Simulation summary

Ti3HfCN3 [Pm-3m], tin on the hafnium site, 1 of 4 replaced
functional: r²SCAN
remark: doubtful
substitution energy: 6.57 eV

MgZr4Se8 [C2/m], S substituting for Se (site 1 of 3), 1 in 16
functional: r²SCAN
substitution energy: -0.35 eV

B1 InN, silver on the indium site, 1 of 16 replaced
functional: PBEsol
substitution energy: 2.83 eV

geikielite (MgTiO3) [R-3], tellurium on the magnesium site, 1 of 8 replaced
functional: rMS-RPBEl
remark: doubtful: it includes the strain energy of another functional's geometry
substitution energy: 8.18 eV

SrRu2SiP [I4mm], manganese on the ruthenium site, 1 of 10 replaced
functional: HSE06
remark: doubtful
substitution energy: 1.53 eV

Ta2As3P [C2/m], lead on the arsenic site (8-fold site), 1 of 18 replaced
functional: PET-OMAD-S (machine-learned potential)
substitution energy: 2.21 eV

Mg5Zn3 [P6_3/mcm], tin on the zinc site, 1 of 12 replaced
functional: HSE06
substitution energy: -0.02 eV

Ag2ZnSnS4 [I-42m], mercury on the silver site, 1 of 8 replaced
functional: PBEsol
substitution energy: 0.45 eV

Ti3Ni2Au3 [P-62m], mercury on the gold site, 1 of 9 replaced
functional: r²SCAN
substitution energy: 0.73 eV

NbCo4Al [F-43m], germanium on the aluminum site, 1 of 4 replaced
functional: HSE06
substitution energy: 0.71 eV

Ni2SiO4 [Fd-3m], Cd substituting for Ni, 1 in 8
functional: r²SCAN
remark: doubtful
substitution energy: 0.67 eV

NbSi4C5 [P3m1], iron on the niobium site, 1 of 7 replaced
functional: r²SCAN
substitution energy: -0.28 eV

BaCa2Au2 [Cmc2_1], strontium on the barium site, 1 of 6 replaced
functional: BLYP
remark: doubtful: it includes the strain energy of another functional's geometry
substitution energy: 0.00 eV

HfPt2SSe5 [P3m1], phosphorus on the selenium site (site 5 of 5), 1 of 20 replaced
functional: optB88-vdW
remark: doubtful: it includes the strain energy of another functional's geometry
substitution energy: 1.55 eV

Sc2IrPd3Si4 [C222], silver on the palladium site (4-fold site), 1 of 9 replaced
functional: PET-OMat-S (machine-learned potential)
substitution energy: 1.89 eV

L12 Pd3Sn [Pm-3m], yttrium on the tin site, 1 of 8 replaced
functional: rev-vdW-DF2
remark: doubtful: it includes the strain energy of another functional's geometry
substitution energy: -1.95 eV

ZrTi2Mo [P4/mmm], tungsten on the titanium site, 1 of 16 replaced
functional: HSE06
remark: doubtful: the cells may differ in a second way, such as a distortion that only some of them made, so their differences needn't come from the stated change
substitution energy: -0.28 eV

BaMnCO3F2 [P6_3/m], hydrogen on the oxygen site, 1 of 18 replaced
functional: PBEsol
substitution energy: 4.97 eV

Ti5Sn3 [P6_3/mcm], lead on the titanium site (8-fold site), 1 of 20 replaced
functional: HSE06
substitution energy: 3.42 eV

Ti6Rh7Al16 [Fm-3m], germanium on the aluminum site (9-fold site), 1 of 16 replaced
functional: r²SCAN
substitution energy: 0.04 eV

ZnAs2 [P4_32_12], aluminum on the zinc site, 1 of 16 replaced
functional: LDA
remark: doubtful: it includes the strain energy of another functional's geometry
substitution energy: 0.16 eV

Zr3Fe2Si3 [Cmcm], Sn substituting for Si (next to 2 Fe and 7 Zr), 1 in 18
functional: PBEsol
substitution energy: 1.22 eV

wurtz-kesterite Cu2ZnSiS4, cadmium on the copper site (site 2 of 2), 1 of 8 replaced
functional: PBEsol
substitution energy: 1.62 eV

NbRh [Pmma], Ag substituting for Nb (site 1 of 2), 1 in 12
functional: MACE-MPA-0 (machine-learned potential)
substitution energy: 0.96 eV